We ran r²SCAN on a (100)-oriented surface of orthorhombic Bi₂CdCa₂ [No. 36] (d_slab = 9.5 Å) and found that its E_vac − E_VBM is 4.09 eV. We ran HSE on the (110) surface of MgScZr2 [P4mm] (4.5 Å film) and found that its E_vac − EF is 3.52 eV. When orthorhombic CuGeO3 [Pmma] is calculated with MS-PBEl (remark: not the ground state), the largest local magnetic moment (spin contribution) is 0.017 μ_B. We ran RPA@r2SCAN on tetragonal ordered Ta₀.₇₅Nb₀.₂₅Ni [No. 107] and found that its ΔE_mix vs. P4/nmm TaNi and P4/nmm NbNi is -10.76 meV atom⁻¹.